Calculated properties

According to rev-vdW-DF2, the reaction Ru(CH3)Cp(CO)2* → Ru(CH2)Cp(CO)2* + H* on Ru(0001) precovered with 7.5 NH per nm² (1.59 nm² cell) (remark: this method missed its lab check on clean surfaces' barriers; the layer has a lower arrangement that the search missed) has an Ea from the adsorbed reactant of 1.02 eV, a transition-state level on the energy profile, with the gas-phase reactant as zero of -1.15 eV and a TS energy shift, covered minus clean surface, gas-referenced of 1.37 eV.
At the transition-state theory on HSE06-D3(BJ)//r²SCAN+rVV10 with a ωB97M-V cluster correction level, the reaction AsH2C(CH3)3(g) → AsHC(CH3)3* + H* (dissociative adsorption) at the two atoms of one dimer (bare Ge and bare Ge) on otherwise chlorine-covered germanium (001)-(2×1) surface (2.56 nm² cell) (remark: r2SCAN+rVV10 missed its lab check on barriers) shows a log10 k_ads→TS (k in s⁻¹) at 300 °C of 1.0, a log10 k_ads→TS (k in s⁻¹) at 400 °C of 2.7 and a log10 k_ads→TS (k in s⁻¹) at 500 °C of 4.1.
At the ωB97M-V/SMD//B3LYP-D4 level, the intermediate in the aqueous oxidation of the Si-Ge bond of Si(OH)-Ge at a corner of a ten-atom cage cut from silicon and capped with H, as on a (111) face, with Si elsewhere (a cluster model of SiGe) by HO2⁻ (3 further explicit waters, etchant at 1 mol/L, multistep oxidation; at this point: adduct) shows a Wiberg bond order between the central Si and the leaving Ge of 0.41, an IAO-derived charge of the silicon center of 0.92 e and a partial charge on the leaving germanium from intrinsic atomic orbital analysis of -0.29 e.
According to HSE06 on r²SCAN geometries, an O atom (bonded to 2 In and 2 Zn at 2.01 to 2.19 Å) in amorphous In-Zn oxide (In:Zn = 1:1) (defect-free, quenched sample 7) (remark: such values missed their lab check; a learned potential made the glass) has a C_Q(¹⁷O) of 1.84 MHz.
According to LAK on r²SCAN geometries, an O atom (bonded to 2 In and 1 Zn; 3.29 Å from the defect) at an O vacancy (charge 0; the missing O was bonded to 1 In and 2 Ga; nearest metals Ga at 1.6 Å, In at 1.9 Å, Ga at 2.4 Å, Zn at 2.8 Å and In at 3.6 Å) in amorphous In-Ga-Zn oxide (In:Ga:Zn = 1:2:1) (remark: such values missed their lab check; a learned potential made the glass) has a C_Q(¹⁷O) of 4.88 MHz.
According to HSE06, molybdenum on the silicon site in 3C-silicon carbide (space group No. 216) (3C polytype, charge 0, spin 1, about Td symmetry, nucleus: C with 4 Si at 1.89 Å, 3.62 Å from the atom with the most spin, mean of 12 alike) has an A(¹³C) principal value (smallest in magnitude) of -0.55 MHz, a middle principal component of the carbon-13 HFC tensor (ordered by magnitude) of 0.57 MHz, a largest-magnitude principal component of the carbon-13 HFC tensor of -0.59 MHz and a part of the ¹³C hyperfine constant a_iso due to core-electron spin polarization of 0.02 MHz.
According to r²SCAN on HSE06 geometries, the aluminum–tungsten complex (Al_Hf–W_Hf) in monoclinic hafnium oxide (space group No. 14) (charge 0, spin 1/2, about C1 symmetry, nucleus: O with 1 W at 1.99 Å and 2 Hf at 2.09 to 2.15 Å, 1.99 Å from the atom with the most spin) (remark: in a test radical the isotropic part was over 25% off the all-electron value) has a ¹⁷O isotropic hyperfine coupling constant of -4.25 MHz and a ¹⁷O anisotropic HFCC A_aniso (A∥ = A_iso + 2A_aniso) of -4.52 MHz.
According to LAK on r²SCAN geometries, CdTe (F-43m) with P replacing 3.12% of the Te atoms (4.5×10²⁰ cm⁻³) (periodic array of neutral dopants, at the undoped r2SCAN+rVV10 lattice, no spin-orbit coupling) (remark: not checked against measurements) has a scattering potential of the dopant for valence band holes (product of cell volume and r.m.s. matrix element, wave vector change 0.48 Å⁻¹, 0.18 eV from the band edge) of 46 eV Å³.
At the optB86b-vdW level, a parallel bilayer of H-WTe2 on ZrS2 in AbC AbA stacking (sites lettered from the bottom, anions in capitals, strained to a common lattice) (remark: not checked against measurements; rough, as the gap is nearly or fully closed) shows a VBM relative to the vacuum level above of -4.917 eV and a vacuum-aligned CBM (top-side vacuum reference) of -4.941 eV.
According to DLPNO-CCSD(T)/CBS//B3LYP-D4 plus ωB97M-V/SMD solvation with no outer waters and a literature proton hydration energy, Hg(SO4)(H2O)5(aq) = Hg(SO4)(OH)(H2O)2⁻ + 2 H2O + H⁺ (ligand, in any protonation state: sulfate) (remark: the same calculation in ωB97M-V/SMD missed its lab check; the method's mean absolute error on like measurements is 4.4 log units) has a −log Ka at 25 °C of -3.8.
According to harmonic transition-state theory on RPBE//rev-vdW-DF2, the reaction Al(N(CH3)2)(acac)* → Al(N(CH3)2)* + acac* on Al-terminated NiAl(100) (acac: acetylacetonate) has a log₁₀ of the forward rate constant kf (s⁻¹) at 200 °C of 6.5, a log₁₀ of the forward rate constant kf (s⁻¹) at 300 °C of 7.8, a log₁₀ of the forward rate constant kf (s⁻¹) at 400 °C of 8.8 and a log10 of the reverse reaction rate per site in s⁻¹ at unit coverages and 300 °C of 10.4.
At the HSE06 level, the scandium–hydrogen complex (Sc_Mg–H_i) in cubic magnesium oxide (space group No. 225) (in its lowest form at each charge) (remark: not checked against measurements) shows a relaxation volume in charge state 0 of 11.3 Å^3, a slope of the defect formation energy versus biaxial strain in the (001) plane (tensile positive) for charge state 0 of -160 meV/%, a rate of change of the formation energy with uniaxial-stress tensile strain along [110], q = 0, lowest value over orientations of -77 meV/% and a highest slope of formation energy vs. tensile strain among defect orientations, uniaxial stress along [110], charge 0 of -76 meV/%.
At the ωB97X-D3(BJ) level, the gas-phase adduct of SiF2(OH)2 with H2O preceding protonolysis to SiF(OH)3 and HF (singlet) shows a Si-F internuclear distance for the bond broken in going from reactants to products of 1.59 Å, a bond order (Mayer) of the Si–F bond broken on going from reactants to products of 1.15, a H-O internuclear distance for the bond broken in going from reactants to products of 0.97 Å, a bond order (Mayer) of the H–O bond broken on going from reactants to products of 0.98, a Si-O internuclear distance for the bond formed in going from reactants to products of 3.43 Å and a bond order (Mayer) of the Si–O bond formed on going from reactants to products of 0.02.
According to r²SCAN+rVV10, one Na adatom on unsupported graphene with one missing C atom, under 4% biaxial tension (where it lands) has a Bader charge of Na of 0.89 e and a minimum Na–C separation of 2.51 Å.
At the PBE0-D3(BJ)//ωB97X-D3(BJ) level, the homogeneous gas reaction RhH(CO)4 + GeH2 → Rh(GeH3)(CO)4 (bond insertion) (remark: the same calculation in ωB97M-V missed its lab check on activation energies; a lower saddle may exist) shows an activation enthalpy ΔH‡ at 298 K for the singlet pathway from isolated reactants of -62.2 kJ/mol.
At the optB88-vdW//rev-vdW-DF2 level, the net deposition reaction ZrBr4 (g) + 8 SiH3Cl (g) -> ZrSi2 (s) + 2 SiBr2 (g) + 4 SiCl2 (g) + 12 H2 (g) (remark: this method missed its lab check, putting depositions too far uphill) shows a reaction energy (electronic) of 8.44 eV, a Gibbs free energy change at 200 °C for gaseous reactants and products each at 1 bar of 2.60 eV, a Gibbs free energy change at 300 °C for gaseous reactants and products each at 1 bar of 1.52 eV and a Gibbs free energy change at 400 °C for gaseous reactants and products each at 1 bar of 0.43 eV.
According to r²SCAN, B substituting for C close to the interface of SiO2 with the polar 4H-SiC surfaces (1.3 Å into the 4H-SiC from interface 1, the Si face, (0001), of 4H-SiC against SiO2, at a site bonded to 4 Si, Fermi level at the VBM of 4H-SiC, against α-rhombohedral B and graphite) (remark: one site in one model; includes a wider rearrangement of the stack; not checked against measurements) has a formation energy of the +1 charge state of 3.79 eV.
At the transition-state theory on ωB97M-V//r²SCAN+rVV10 level, the reaction AsH3(g) → AsH2* + H* (dissociative adsorption; AsH2 goes to the Ga atom and H to the As atom) at two bonded surface atoms (bare Ga and bare As) on −3.0% biaxially strained clean GaAs(110) (1.27 nm² cell) (remark: r2SCAN+rVV10 missed its lab check on barriers) shows a log10 of the number of barrier crossings per second per free site from the gas at 1 Torr, 400 °C of -3.8, a log10 of the number of barrier crossings per second per free site from the gas at 1 Torr, 550 °C of -2.6, a log10 of the number of barrier crossings per second per free site from the gas at 1 Torr, 700 °C of -1.7, a log10 k_ads→TS (k in s⁻¹) at 400 °C of 2.1, a log10 k_ads→TS (k in s⁻¹) at 550 °C of 4.1 and a log10 k_ads→TS (k in s⁻¹) at 700 °C of 5.5.
According to r²SCAN, an O atom (bonded to 1 In, 1 Ga and 1 Zn; 3.81 Å from the defect) at an O vacancy (charge 0; the missing O was bonded to 3 In and 1 Zn; nearest metals In at 2.0 Å, Zn at 2.4 Å, In at 2.5 Å, In at 2.5 Å and In at 3.0 Å) in amorphous phase of In-Ga-Zn-O with 1:3:6 cation stoichiometry (remark: such values missed their lab check; a learned potential made the glass; it may ionize in a larger cell) has a C_Q(¹⁷O) of 4.49 MHz and a η (EFG) of 0.86.
At the ωB97X-D3(BJ) level, the protolytic elimination of CH4 from In(CH3)F2 + HF to form InF3 in the gas phase shows a d(In-C) for the reacting bond of reactant 1 of 2.11 Å, a Mayer bond index for the In-C bond that reacts in the first reactant of 1.10, an In Hirshfeld charge (first reactant) of 0.81 e, a length of the hydrogen–fluorine bond that reacts in the second reactant of 0.93 Å and a second-reactant Mayer bond order for the H–F bond that undergoes reaction of 0.97.
At the harmonic transition-state theory on optB88-vdW//rev-vdW-DF2 level, the reaction Ni(CH2CHCH2)2* → Ni(CH2CHCH2)(CH2CCH2)* + H* on Si-terminated NiSi2(111) precovered with 5.2 CH2CHCH2 per nm² (1.15 nm² cell) (remark: the same calculation in rev-vdW-DF2 missed its lab check on clean surfaces' barriers; the surface itself rearranges; it may split as it lands; the layer has a lower arrangement that the search missed; the search may have missed a lower arrangement of the layer; may be too fast, as any rise to the separated fragments isn't counted) shows a log₁₀ of the forward rate constant kf (s⁻¹) at 200 °C of -16.3, a log₁₀ of the forward rate constant kf (s⁻¹) at 300 °C of -11.5 and a log₁₀ of the forward rate constant kf (s⁻¹) at 400 °C of -8.1.
According to r²SCAN+rVV10 with HSE06 band edges, an interstitial oxygen atom in rhombohedral bismuth telluride (with the pure elements as reservoirs) (remark: a lower state may be missing; not checked against measurements) has a formation energy with the Fermi level at midgap of -0.50 eV and a favoured charge state with the Fermi energy at the middle of the band gap of 0.00 e.
At the rev-vdW-DF2//r²SCAN+rVV10 level, the reaction O-H* + Si(OMe)4 + MeNH2 → O-Si(OMe)3* + MeOH + MeNH2 (first ligand exchange) on hydroxylated α-cristobalite SiO2(101) (single silanols, 4.9 OH/nm²) (1.63 nm² cell) (remark: r2SCAN+rVV10 missed its lab check on barriers) shows an activation barrier (largest energy increase from a minimum to a saddle) of 0.38 eV, an energy of the activated complex with the isolated reactants taken as zero of -1.37 eV, a reverse energy barrier, maximum climb from a local minimum to a saddle point of 0.77 eV and an overall barrier for reaction and desorption, taken as the largest uphill energy difference from any earlier to any later state of 1.48 eV.
At the LDA level, Y,V-codoped polar orthorhombic Hf0.5Zr0.5O2 (Pca2₁) with 9.38% Y and 9.38% V on the cation sites (stress-free, one quasi-random Hf13Zr13Y3V3O64 cell) (remark: not checked against measurements) shows a tr(ε∞)/3 of 5.62.
According to r²SCAN, a cadmium substitutional in cubic silver (space group No. 225) has a Bader charge on Cd of 0.33 e, a local magnetic moment on Cd of 0 μ_B and a nearest Cd–Ag separation of 2.92 Å.
According to ωB97M-V on a saddle from the learned potential OrbMol-v2, the gas-phase protolysis NbH3Cp2 + HI → NbH3CpI + CpH (remark: not checked against measurements; DFT didn't confirm this saddle) has an electronic energy of the transition state for step 1 of 2 on the singlet pathway relative to the separated reactants of 109.3 kJ/mol.
According to HISS, Cr on Sn's site in rutile SnO2 (space group P42/mnm) (net spin 1 μB at charge +1 and 2 μB at charge 0) (remark: the spin is unsure; such values missed their lab check) has a photon energy of vertical emission on electron capture at charge +1, if radiative of 2.48 eV and a vertical optical transition energy for hole ionization at q = +1 of 1.57 eV.
According to RPBE ΔSCF on r²SCAN+rVV10 geometries, a surface Pd atom (bonded to 9 Pd, and to O of the adsorbate; 0.1 Å above the adsorbate-free surface's top heavy atom; one of 3 alike) beside adsorbed atomic O on bare Pd(111) (coverage 0.95 per nm²) has a Pd 3d5/2 binding energy (referenced to the Fermi level, calibrated to one measured line) of 335.49 eV and a ΔBE(Pd 3d5/2) vs. the substrate peak of 0.40 eV.
At the HSE06 + one-dimensional multiphonon theory level, In on Zn's site next to a vacancy of O in wurtzite ZnO (space group P63mc) (net spin 0 μB at charge +3 and 1 μB at charge +2, in a metastable form at charge +2) (remark: one charge is never the lowest (negative U); the pair isn't bound at some charges; one vibration describes it poorly; from an extrapolated curve; near or past the s-wave limit, so it only shows fast capture; such values missed their lab check badly, and real capture can be far faster) shows an electron capture cross-section σn at room temperature via direct multiphonon emission, defect charge q = +3 before capture of 2.7e-12 cm², an electron capture cross-section σn at 150 K via direct multiphonon emission, defect charge q = +3 before capture of 4.2e-12 cm², an electron capture cross-section σn at 450 K via direct multiphonon emission, defect charge q = +3 before capture of 2.3e-12 cm², an electron capture coefficient Cn at room temperature by direct multiphonon capture, initial charge state +3 of 6.4e-05 cm³/s and an Ea of the electron capture cross section around 300 K, defect initially in charge state +3 of -0.01 eV.
According to r²SCAN with HSE06 band edges, an interstitial chlorine atom in zircon-type ZrSiO4 (in the growth that favours it most, with chemical potentials relative to the elements of -1.2 eV for Cl) (remark: a lower state may be missing; the defect may not keep this charge in a larger cell; an unsure finite-size correction; not checked against measurements) has a defect formation energy of the +5 charge state for EF at the valence band edge of 1.07 eV.
According to r²SCAN on HSE06 geometries, the chlorine–niobium complex (Cl_O–Nb_Zr) in monoclinic zirconia (charge 0, spin 1, on the O site with 3 Zr at a mean 2.09 Å, about C1 symmetry, nucleus: Nb with 6 O at 2.11 to 2.24 Å and 1 Cl at 2.36 Å, part of the defect and with the most spin) (remark: transition-metal guests' couplings missed their lab check; much of the isotropic part may be the PAW potential's error; the PAW potential put a test molecule's isotropic part far off; the orbital term is left out, and may be large; in a test radical the isotropic part was over 25% off the all-electron value) has a ⁹³Nb isotropic hyperfine coupling constant of -234 MHz.
According to PBE0-D3(BJ)/SMD//B3LYP-D4 with 12 explicit outer waters, the aqueous equilibrium [Co(C10H12N2O8)(H2O)]²⁻ ⇌ [Co(C10H12N2O8)(OH)]³⁻ + H⁺ (ligand, in any protonation state: ethylenediaminetetraacetate) (remark: the same calculation in ωB97M-V/SMD missed its lab check; the method's mean absolute error on like measurements is 2.2 log units) has a −log Ka at 25 °C of 12.4.